Task: estimate the DFT-r2SCAN result for interstitial O₂ in an amorphous In–Ga–Zn oxide with atomic ratio In:Ga:Zn = 4:1:1 (at a site beside a void where it rests at charge 0 as a triplet O2 molecule, with O bonded to no metal, and O bonded to In at 2.48 Å) (remark: a learned potential made the glass; not checked against measurements, and a related check on crystals missed; one site in one model; includes a lasting rearrangement of the glass).
Answer: trap depth E_c − E_t (0/2-) 0.18 eV, trap depth E_c − E_t (0/-) 0.35 eV and trap depth E_c − E_t (-/2-) 0.01 eV

Task: estimate the DD-PBE0 result for amorphous indium gallium oxide (1:5 In:Ga) with one O replaced by N (at an O site originally bonded to Ga at 1.84 Å, Ga at 1.84 Å, Ga at 1.92 Å) (remark: a learned potential made the glass; not checked against measurements, and a related check on crystals missed; a single hole may be bound too weakly; one site in one model; includes a lasting rearrangement of the glass).
Answer: trap depth E_c − E_t (+/0) 1.45 eV and trap level E_t − E_v (+/0) 2.96 eV

Q: What does HSE06 (relaxed in HSE06) give for amorphous gallium zinc oxide (1:2 Ga:Zn) with one O replaced by F (at an O site originally bonded to Ga at 1.82 Å, Zn at 1.92 Å, Zn at 1.99 Å) (remark: a learned potential made the glass; not checked against measurements; one site in one model; includes a lasting rearrangement of the glass)?
A: The trap depth E_c − E_t (+/-) is -0.60 eV.

Q: What does HISS give for substitutional F at the O site in a-InGaZnO with In:Ga:Zn = 1:1:2 (at an O site originally bonded to Ga at 1.83 Å, Zn at 1.95 Å, Zn at 1.97 Å, Zn at 2.05 Å) (remark: a learned potential made the glass; not checked against measurements; one site in one model)?
A: The trap depth E_c − E_t (+/-) is -0.45 eV.

Q: What does HSE06 (relaxed in HSE06) give for amorphous indium gallium oxide (3:1 In:Ga) with one O replaced by N (at an O site originally bonded to Ga at 1.84 Å, Ga at 1.88 Å, In at 2.18 Å) (remark: a learned potential made the glass; not checked against measurements, and a related check on crystals missed; the RPA puts such levels lower in energy; one site in one model)?
A: The trap depth E_c − E_t (+/-) is 0.47 eV.

Q: What does DD-PBE0 give for interstitial oxygen in amorphous InGaZnO₄ (at a site where it rests at charge 0 as a peroxide ion, with O bonded to In at 2.22 Å, and O bonded to Ga at 1.92 Å, Ga at 2.08 Å, In at 2.39 Å) (remark: a learned potential made the glass; not checked against measurements, and a related check on crystals missed; a single hole may be bound too weakly; one site in one model; includes a lasting rearrangement of the glass)?
A: The trap depth E_c − E_t (0/-) is 1.49 eV, the trap depth E_c − E_t (-/2-) is 1.74 eV, the trap level E_t − E_v (0/-) is 2.11 eV and the trap level E_t − E_v (-/2-) is 1.86 eV.

Q: What does HISS give for interstitial O₂ in an amorphous In–Ga–Zn oxide with atomic ratio In:Ga:Zn = 10:1:1 (at a site beside a void where it rests at charge 0 as a triplet O2 molecule, with O bonded to no metal, and O bonded to no metal) (remark: a learned potential made the glass; not checked against measurements, and a related check on crystals missed; one site in one model; includes a lasting rearrangement of the glass)?
A: The trap depth E_c − E_t (0/2-) is 0.64 eV and the trap depth E_c − E_t (-/2-) is 0.48 eV.

Task: estimate the DFT-HSE06 result for hydrogen interstitial (H_i) in amorphous In-Zn oxide with In:Zn = 1:5 (150-atom sample no. 5) (remark: a learned potential made the glass; not checked against measurements; the RPA puts such levels lower in energy).
Answer: level depth E_C − ε(+1/-1) with each charge at its own most stable site (charge -1 limited to the hydride form) -0.89 eV